Computed values

r²SCAN+U predicts that Sc2TiVO6 (scandium titanium vanadium oxide) in R3 has a mean on site force constant (Sc) of 239 N/m, a mean on site force constant (Ti) of 333 N/m, a mean on site force constant (V) of 231 N/m and a mean on site force constant (O) of 193 N/m.
DFT-r2SCAN predicts that TbNiIn2 in Cmcm has a mean on site force constant (Tb) of 90 N/m, a mean on site force constant (Ni) of 89 N/m and a mean on site force constant (In) of 107 N/m.
DFT-r2SCAN gives Ni2GeSi in P2_1/m a mean on site force constant (Ni) of 155 N/m, a mean on site force constant (Ge) of 159 N/m and a mean on site force constant (Si) of 166 N/m.
DFT-r2SCAN predicts that K3PdH5 (potassium palladium hydride) in P4/mbm has a mean on site force constant (K) of 30 N/m, a mean on site force constant (Pd) of 289 N/m and a mean on site force constant (H) of 66 N/m.
r²SCAN+rVV10 predicts that KCuS (potassium copper sulfide) in Pnma has a mean on site force constant (K) of 33 N/m, a mean on site force constant (Cu) of 122 N/m and a mean on site force constant (S) of 137 N/m.
DFT-r2SCAN gives Cu2MnSnSe2S2 in C2 a mean on site force constant (Cu) of 59 N/m, a mean on site force constant (Mn) of 99 N/m, a mean on site force constant (Sn) of 185 N/m, a mean on site force constant (Se) of 125 N/m and a mean on site force constant (S) of 136 N/m.
r²SCAN+U predicts that ZnFeP2O7 in P-1 has a mean on site force constant (Zn) of 133 N/m, a mean on site force constant (Fe) of 168 N/m, a mean on site force constant (P) of 1006 N/m and a mean on site force constant (O) of 363 N/m.
DFT-r2SCAN gives Mg2Rh5GaB2 (magnesium rhodium gallium boride) in P4/mbm a mean on site force constant (Mg) of 93 N/m, a mean on site force constant (Rh) of 208 N/m, a mean on site force constant (Ga) of 159 N/m and a mean on site force constant (B) of 153 N/m.